Simulation summary

compound; case; method; remark; ΔE_ads of the co-adsorbed reactant pair (negative if favorable) [eV]; energy change on forming the adsorbed products from the separated reactants [eV]
amorphous SiO2 with 1.4 free OH per nm²; etch step (*O)3Si(OH) + HF(g) + NH3(g) → (*O)2SiF(OH) + *OH + NH3(g) (HF breaking the Si-O back bond, with NH3 as the proton's relay), at the Si that starts bonded to O at 1.62, O at 1.63, O at 1.65 and O at 1.66 Å, whose 1.66 Å bond breaks, 1.45 nm² cell; r2SCAN+rVV10; "not checked against measurements; one patch of a glass that a learned potential made; one site of one small amorphous model; the surface is metastable, as it has a lower form"; -1.51; -2.89